Calculated properties

We ran evGW@r²SCAN on ordered In<sub>0.4</sub>Al<sub>0.6</sub>N in R3m, rhombohedral (pressure: 15 GPa) and found that its calculated lowest direct bandgap is 2.631 eV.
We ran r²SCAN on SnFe<sub>3</sub>Ge<sub>2</sub> in P6/mmm, hexagonal (-1% strain applied along the [11-20] axis) (remark: without LO-TO splitting) and found that its highest-frequency Γ mode without LO–TO splitting is 309 1/cm.